First-principles data

formula  space group  system  functional  remark  result
orthorhombic CoSi2Y  Cmcm  r2SCAN structure, axes c < a < b  DFT (r2SCAN)  -  ballistic conductance per unit area across the (001) plane 0.751 ×10¹⁵ S/m²; ballistic conductance per unit area across the (100) plane 0.622 ×10¹⁵ S/m²; ballistic conductance per unit area across the (010) plane 0.318 ×10¹⁵ S/m²; ballistic conductance per unit area across the (110) plane 0.612 ×10¹⁵ S/m²; ballistic conductance per unit area across the (101) plane 0.697 ×10¹⁵ S/m²; ballistic conductance per unit area across the (011) plane 0.736 ×10¹⁵ S/m²
L12 Pt3Zr  Pm-3m  r2SCAN structure  LAK  -  ballistic conductance per unit area across the (001) plane 0.106 ×10¹⁵ S/m²; ballistic conductance per unit area across the (110) plane 0.118 ×10¹⁵ S/m²; ballistic conductance per unit area across the (111) plane 0.121 ×10¹⁵ S/m²
CaC2-type lanthanum carbide  -  r2SCAN structure  DFT (r2SCAN)  -  ballistic conductance per unit area across the (001) plane 0.698 ×10¹⁵ S/m²; ballistic conductance per unit area across the (100) plane 0.552 ×10¹⁵ S/m²; ballistic conductance per unit area across the (110) plane 0.517 ×10¹⁵ S/m²; ballistic conductance per unit area across the (101) plane 0.594 ×10¹⁵ S/m²; ballistic conductance per unit area across the (111) plane 0.549 ×10¹⁵ S/m²
C15 Cu2Mg  -  r2SCAN structure  DFT (r2SCAN)  -  ballistic conductance per unit area across the (001) plane 0.919 ×10¹⁵ S/m²; ballistic conductance per unit area across the (110) plane 0.959 ×10¹⁵ S/m²; ballistic conductance per unit area across the (111) plane 0.902 ×10¹⁵ S/m²
cubic Ga2NV3  P4132  r2SCAN structure  DFT (PBEsol)  a lower, magnetic state may exist  ballistic conductance per unit area across the (001) plane 0.195 ×10¹⁵ S/m²; ballistic conductance per unit area across the (110) plane 0.199 ×10¹⁵ S/m²; ballistic conductance per unit area across the (111) plane 0.201 ×10¹⁵ S/m²
Ni3Sn  Pmmn  r2SCAN structure, axes a < c < b  DFT (r2SCAN)  -  ballistic conductance per unit area across the (111) plane 0.751 ×10¹⁵ S/m²
orthorhombic ruthenium diboride  Pmmn  r2SCAN structure, axes a < c < b  LAK  -  ballistic conductance per unit area across the (111) plane 0.360 ×10¹⁵ S/m²
tetragonal Ga2Ta3  P4/mbm  r2SCAN structure  hybrid DFT (HSE06)  -  ballistic conductance per unit area across the (001) plane 0.553 ×10¹⁵ S/m²; ballistic conductance per unit area across the (100) plane 0.323 ×10¹⁵ S/m²; ballistic conductance per unit area across the (110) plane 0.305 ×10¹⁵ S/m²; ballistic conductance per unit area across the (101) plane 0.503 ×10¹⁵ S/m²; ballistic conductance per unit area across the (111) plane 0.468 ×10¹⁵ S/m²